Computed values

Calculations on the (V_Si–C_Si) defect complex in 4H-SiC (4H polytype, charge -2, spin 1, on the hexagonal site of Si and the quasi-cubic site of Si, about C1 symmetry, nucleus: C with 3 Si at 1.80 to 1.81 Å, 3.39 Å from the atom with the most spin) with PBEsol on HSE06 geometries yield a ¹³C Fermi contact term a of 31.9 MHz, a ¹³C anisotropic hyperfine parameter b (A∥ = a + 2b) of 15.2 MHz and an atomic spin population (Voronoi partitioning) of 0.352 electrons.